crystal & space group & system & method & result \\
\hline
SnCdO$_{2}$ & No. 99 & at p = 2 GPa & SevenNet-l3i5+D3(BJ) (machine-learned potential) & volume 15 Å³/atom \\
Nb$_{2}$CN & No. 44 & (010) plane strained biaxially by -1.5% & PBE & volume 11 Å³/atom \\
ordered Si$_{0.5}$Ge$_{0.5}$ & No. 166 & - & LDA & bulk modulus K 81 GPa \\
MoWSeSTe$_{2}$ & No. 156 & uniaxial strain ∥ [11$\bar{2}$0]: +1.6% & GLLB-SC & CBM effective mass 0.84 m₀ \\